DFT (PBE) gives lead sulfide (PbS) (P63/mmc) (remark: doubtful: it includes the strain energy of another functional's geometry) an energy relative to the rocksalt structure of 60.26 meV/atom. MACE-MPA-0 (machine-learned potential) predicts that zincblende MgSe has an energy relative to the rocksalt structure of -17.84 meV/atom.